Calculated properties

r2SCAN+rVV10 gives a 6-atom Au cluster on TiN(111) capped by 1 ML F occupying the N sites of the following layer (lowest form found, unreacted with the surface) (remark: this method missed its lab check; the intact adatom is only metastable; a larger cell may hold a lower, longer shape; an idealized termination) a per-atom dissociation energy of the supported cluster into isolated adatoms of 1.80 eV and a reaction energy for cluster(N) → cluster(N−1) + isolated adatom, all adsorbed of 3.00 eV.
PBEsol gives a 4-atom Nb cluster on α-cristobalite SiO2(101) with 2.4 OSiMe3 and 2.4 OH per nm² (lowest form found, unreacted with the surface) (remark: the same calculation in r2SCAN+rVV10 missed its lab check; an atom lies within the surface; may include a change of the surface itself; rests on an intact structure that is metastable against reacting with the surface) a per-atom dissociation energy of the supported cluster into isolated adatoms of 3.51 eV and a reaction energy for cluster(N) → cluster(N−1) + isolated adatom, all adsorbed of 4.78 eV.
r2SCAN+rVV10 predicts that a 6-atom Au cluster on bare RuAl(110) (lowest form found, unreacted with the surface) (remark: this method missed its lab check; a larger cell may hold a lower, longer shape; the program warned about an electronic state; the slab's magnetism may be an artefact) has a per-atom dissociation energy of the supported cluster into isolated adatoms of 0.24 eV, a reaction energy for cluster(N) → cluster(N−1) + isolated adatom, all adsorbed of 0.37 eV, an energy per atom relative to the bulk metal of -0.09 eV, an Eb/n relative to isolated gas-phase atoms (positive = bound) of 3.91 eV, a dissociation energy into adsorbed 4-atom and 2-atom clusters of 0.60 eV and a dissociation energy into adsorbed 3-atom and 3-atom clusters of 0.69 eV.
HSE06+D3(BJ)//r2SCAN+rVV10 predicts that Ag_6 supported on β-Si3N4 (10-10) with 4.5 NH2 per nm² and 4.5 NH per nm² (lowest form found, unreacted with the surface) (remark: the same calculation in r2SCAN+rVV10 missed its lab check; may include a change of the surface itself) has a per-atom dissociation energy of the supported cluster into isolated adatoms of 1.23 eV, an Eb/n relative to isolated gas-phase atoms (positive = bound) of 1.83 eV and a dissociation energy into adsorbed 4-atom and 2-atom clusters of 0.35 eV.
r2SCAN+rVV10 predicts that a 5-atom Pd cluster on Ag(111) (lowest form found, unreacted with the surface) (remark: this method missed its lab check; rests on an intact structure that is metastable against reacting with the surface) has a per-atom dissociation energy of the supported cluster into isolated adatoms of 0.55 eV, a reaction energy for cluster(N) → cluster(N−1) + isolated adatom, all adsorbed of 0.81 eV, an Eb/n relative to isolated gas-phase atoms (positive = bound) of 3.61 eV and a dissociation energy into adsorbed 3-atom and 2-atom clusters of 1.14 eV.
HSE06+D3(BJ)//r2SCAN+rVV10 predicts that a 4-atom Ti cluster on monolayer WS2 (lowest form found, unreacted with the surface) (remark: the same calculation in r2SCAN+rVV10 missed its lab check; the intact adatom is only metastable) has a per-atom dissociation energy of the supported cluster into isolated adatoms of 1.12 eV.
PBEsol gives a 4-atom Co cluster on bare cubic TaN(100), distorted (lowest form found, unreacted with the surface) (remark: the same calculation in r2SCAN+rVV10 missed its lab check; the intact adatom is only metastable; a soft, vacancy-free slab, unlike the real crystal; the flat form isn't level) a per-atom dissociation energy of the supported cluster into isolated adatoms of 0.62 eV and a reaction energy for cluster(N) → cluster(N−1) + isolated adatom, all adsorbed of 0.95 eV.
PBEsol gives a 4-atom Bi cluster on Pt(111) (lowest form found, unreacted with the surface) (remark: the same calculation in r2SCAN+rVV10 missed its lab check) a per-atom dissociation energy of the supported cluster into isolated adatoms of -0.33 eV, an Eb/n relative to isolated gas-phase atoms (positive = bound) of 4.46 eV and a dissociation energy into adsorbed 2-atom and 2-atom clusters of -0.52 eV.
rev-vdW-DF2 predicts that a 5-atom Pd cluster on monolayer 1T-HfS2 (lowest form found, unreacted with the surface) (remark: the same calculation in r2SCAN+rVV10 missed its lab check) has a per-atom dissociation energy of the supported cluster into isolated adatoms of -0.23 eV, a reaction energy for cluster(N) → cluster(N−1) + isolated adatom, all adsorbed of -0.06 eV, an energy per atom relative to the bulk metal of 0.85 eV and an Eb/n relative to isolated gas-phase atoms (positive = bound) of 3.17 eV.
PBEsol predicts that Al_2 on clean TaC(100) (lowest form found, unreacted with the surface) (remark: the same calculation in r2SCAN+rVV10 missed its lab check) has a per-atom dissociation energy of the supported cluster into isolated adatoms of 0.27 eV, a reaction energy for cluster(N) → cluster(N−1) + isolated adatom, all adsorbed of 0.54 eV, an energy per atom relative to the bulk metal of 0.16 eV and an Eb/n relative to isolated gas-phase atoms (positive = bound) of 3.64 eV.
HSE06+D3(BJ)//r2SCAN+rVV10 gives Au_2 supported on CH3-passivated Si(111), every top-layer Si atom capped by a single CH3 (lowest form found, unreacted with the surface) (remark: the same calculation in r2SCAN+rVV10 missed its lab check; may include a change of the surface itself; an atom lies within the surface; includes the cost of raising sunken adatoms to the surface; the intact adatom is only metastable) a per-atom dissociation energy of the supported cluster into isolated adatoms of 1.03 eV and a reaction energy for cluster(N) → cluster(N−1) + isolated adatom, all adsorbed of 2.06 eV.
rev-vdW-DF2 predicts that Rh_4 on bare wz-ZnO(10-10) (lowest form found, unreacted with the surface) (remark: the same calculation in r2SCAN+rVV10 missed its lab check; the intact adatom is only metastable; its magnetic state differs between methods) has a per-atom dissociation energy of the supported cluster into isolated adatoms of 1.38 eV and a reaction energy for cluster(N) → cluster(N−1) + isolated adatom, all adsorbed of 1.87 eV.
r2SCAN+rVV10 predicts that a 2-atom Fe cluster on hydroxylated monoclinic HfO2(-111), with 2.3 terminal OH and 2.3 bridging OH per nm² (lowest form found, unreacted with the surface) (remark: this method missed its lab check) has a per-atom dissociation energy of the supported cluster into isolated adatoms of 0.43 eV, a reaction energy for cluster(N) → cluster(N−1) + isolated adatom, all adsorbed of 0.87 eV, an energy per atom relative to the bulk metal of 2.36 eV and an Eb/n relative to isolated gas-phase atoms (positive = bound) of 2.52 eV.
RPBE gives a 2-atom Sn cluster on Ru(0001), with a full layer of H in fcc hollows (lowest form found, unreacted with the surface) (remark: the same calculation in r2SCAN+rVV10 missed its lab check; includes the adatoms' reaction with the surface's H) a per-atom dissociation energy of the supported cluster into isolated adatoms of 0.02 eV and a reaction energy for cluster(N) → cluster(N−1) + isolated adatom, all adsorbed of 0.04 eV.
r2SCAN+rVV10 gives zinc cluster containing 6 atoms, supported on tantalum(110) (lowest form found, unreacted with the surface) (remark: this method missed its lab check; a much lower form may have been missed) a per-atom dissociation energy of the supported cluster into isolated adatoms of 0.11 eV, a reaction energy for cluster(N) → cluster(N−1) + isolated adatom, all adsorbed of 0.15 eV, an energy per atom relative to the bulk metal of -0.39 eV, an Eb/n relative to isolated gas-phase atoms (positive = bound) of 2.08 eV, a dissociation energy into adsorbed 4-atom and 2-atom clusters of 0.20 eV and a dissociation energy into adsorbed 3-atom and 3-atom clusters of 0.20 eV.
RPBE predicts that a 3-atom Pd cluster on Mo(110), with half a layer of O in threefold hollows (2×1) (lowest form found, including any reaction with the surface) (remark: the same calculation in r2SCAN+rVV10 missed its lab check; it reacts with the surface, and a lower structure may well be missing) has a per-atom dissociation energy of the supported cluster into isolated adatoms of 0.28 eV and an Eb/n relative to isolated gas-phase atoms (positive = bound) of 3.08 eV.